Computed values

We ran r2SCAN+rVV10 on SbTe2Se6 (space group P-1) and found that its shear modulus of elasticity is 6 GPa and its E-modulus is 15 GPa. When rhombohedral MgAg3In3 (space group R-3m) is calculated with r²SCAN, the net spin moment is 0.00 μB/atom.